compound, symmetry, system, theory, mean isomer shift against CaSnO3 or SnO2 [mm/s]
SrRh4Sn6, "I-42m, tetragonal", Sn-119 Moessbauer spectrometry, r²SCAN, 1.92
CaAgSn3, "Cmmm, orthorhombic", Sn-119 Moessbauer spectrometry, r²SCAN, 2.12